Computed values

AlBSb2 (I-42d) | PBEsol | E_mix (ref. AlSb and BSb, both P42/mnm): 177.3 meV/atom